Within revPBE+D3, chalcopyrite CGSe (I-42d) is found to have a formation enthalpy of -0.39 eV/atom. Measurements on it find a formation enthalpy of -316.6 kJ/mol.
yttrium monoaluminate (YAlO3) (Pnma) was studied in DFT (LDA), where its formation enthalpy equals -3.74 eV/atom. Experiment gives it a formation enthalpy of -1813.4 kJ/mol (perovskite, 298 K).
Within r2SCAN-L, beta-cobalt monoaluminide is found to have a formation enthalpy of -0.58 eV/atom. Measurements on it find a formation enthalpy of -110 kJ/mol.
fluorite-type AuIn2 was studied in r2SCAN, corrected for spin-orbit coupling, where its formation enthalpy equals -0.33 eV/atom. Measurements on it find a formation enthalpy of -18 kcal/mol (298.15 K).
Within revPBE+D3, foordite tin niobate is found to have a formation enthalpy of -2.26 eV/atom.
Within DFT-HSE06, double perovskite lanthanum magnesium titanate is found to have a formation enthalpy of -3.41 eV/atom.
Within DFT-HSE06, DyNiSb (F-43m) is found to have a formation enthalpy of -1.08 eV/atom.
green phase Gd-211 was studied in r2SCAN+D4, where its formation enthalpy equals -2.96 eV/atom.